slab model of the orthorhombic Pca21 ZrO₂ (001) surface (free-standing, 6 cation layers), P along [001], 1×2 supercell, 2 each of OH⁻ on the (+) polar surface and H⁺ on the (−) polar surface, Zr-site doping with 1 Ba plus 1 O vacancy per 53 Å² supercell, Ba in cation layer 1 counted from the (−) surface | r2SCAN+rVV10 (remark: not checked against measurements; includes a lasting rearrangement of the host) | mean effective coordination number (ECoN) of Ba 6.0 | average nearest-neighbor bond length of Ba 2.740 angstrom | average atoms-in-molecules (AIM) charge on barium 1.63 e | minimum Ba–oxygen vacancy separation 2.65 angstrom | mean change in the vectors of bonds distant from the dopant sites 0.01 angstrom
amorphous oxide with a metal composition of In:Ga:Zn = 3:2:1, O atom (bonded to 2 In, 1 Ga and 1 Zn; to 1 In, 1 Ga and 1 Zn without the defect; 3.93 Å from the defect) at an O vacancy with one H 2.3 Å away (charge -1; as H on metal; the missing O was bonded to 2 In and 2 Ga; the metals nearest to the vacant site are In at 1.8 Å, Ga at 2.2 Å, In at 2.4 Å, Ga at 2.4 Å and In at 2.8 Å) | LAK on r2SCAN geometries (remark: such values missed their lab check; a learned potential made the glass; metals trap two of the electrons, and in HSE06 such forms are almost never as stable as charge +1) | ¹⁷O quadrupole coupling C_Q (eQV_zz/h) -2.33 MHz
bulk diffusion of Nb in Ir | RPBE (remark: the same calculation in r2SCAN missed its lab check) | energy of Nb in the substitutional position above its ground-state configuration there 0.00 eV | energy difference between the substitutional Nb–vacancy pair on Ir sites and the most stable state of Nb there 1.47 eV
BN (F-43m), interstitial zinc (Znᵢ) diffusion, path: the lowest for long-range travel, charge 0 | DD-r2SCAN (remark: not checked against measurements) | ΔP_min, lowest principal value of the transition-state elastic dipole tensor less the orientational average of the ground-state one (P > 0 for expansion) -25.6 eV | middle principal value of the elastic dipole difference between the transition state and the orientational average of the ground state, positive for expansion -5.3 eV | ΔP_max, largest principal elastic dipole of the transition state after subtracting the orientation-averaged ground-state dipole (positive for dilatation of the crystal) 17.2 eV
bare hexagonal La2O3(0001), band of the Mo-Cl stretch of Cl bonded to Mo (mixed with the La-O stretch of O bonded to La and Mo; one mode per cell) at the reacting site after the step MoO2Cl2 → MoO2Cl* + Cl*, 1.2 nm² cell | r2SCAN+rVV10 (remark: the product may have lower forms) | average length of the stretching bonds 2.288 angstrom | bond-parallel Cartesian force constant k_∥ between the two bonded atoms 12.1 eV/Å² | band composition (share of the assigned motion) 78 %
single Ta adatom on uncoated TiC(100) | r2SCAN+rVV10 (remark: this method missed its lab check on barriers) | adatom migration barrier for hopping in the most favorable direction 1.045 eV
V₂N (P-31m), Y in solid solution, rich limits from the elemental reference phases or the onset of spontaneous vacancy formation, neglecting secondary compound phases | RPBE on r2SCAN geometries (remark: the same calculation in r2SCAN missed its lab check) | equilibrium E_a for V-vacancy-assisted diffusion from the ground-state site, V-rich 4.54 eV | equilibrium activation energy for diffusion by the V vacancy mechanism, relative to its most stable site (N-rich limit) 3.26 eV
pristine rhodium (111) substrate, C atom (in C2H5; bonded to 3 H and C; one of 2 alike) of the adsorbed product of the step ZnEt* → Zn* + Et* (earlier: ZnEt2 dissociates at its bond to Et), surface coverage 1.01 nm⁻² | PBEsol ΔSCF on r2SCAN+rVV10 geometries (remark: its lab check passed, but had no case like this; the product may have lower forms) | E_B(C 1s) (E_F = 0, calibrated to one experimental line) 283.81 eV